rhombohedral perovskite BiAlO3 by PBEsol → lattice constant a 5.374 Å, lattice constant c 13.30 Å, density 8.507 g/cm³, mean distance to the nearest neighbour 1.974 Å [lab value: a = 5.375, c = 13.393 Å (trigonal), density 8.201 g/cm³ (perovskite, from unit-cell volume)]
Ge1 O8 Zr3 in C2/m by PBE → mean distance from the Zr site to its 6 nearest neighbours 2.112 Å